Computed values

The band of the C-H stretch of CH3 bonded to C (one mode per cell) at the reacting site before the step (O)2Hf(NEtMe)2* + H2O → (O)2Hf(NEtMe)(OH)* + HNEtMe (earlier: Hf(NEtMe)4 binds at O-H and loses NEtMe as HNEtMe, then the grafted group loses NEtMe as HNEtMe to another O-H) on OH-terminated amorphous SiO$_2$ (4.1 OH nm⁻²) (1.5 nm² cell) was studied in rev-vdW-DF2 (remark: one small patch, and a learned potential made the glass), where its d$_{avg}$ of the bonds involved in the stretching mode equals 1.103 Å.

Within HSE, Y on Hf's site in HfO2 [Pca21] (charge 0, spin 1/2, about C1 symmetry, nucleus: Hf with 7 O at 2.05 to 2.20 Å, 3.18 Å from the atom with the most spin) (remark: a lower, rearranged state exists; the defect's images may have set the spin's place; the electron may be partly the host's own; the isotropic part lacks core polarization) is found to have a hafnium-177 hyperfine interaction tensor eigenvalue closest to zero of -6.78 MHz, a ¹⁷⁷Hf principal hyperfine coupling constant (middle by magnitude) of -7.17 MHz and a ¹⁷⁷Hf A-tensor eigenvalue of largest magnitude of -7.73 MHz.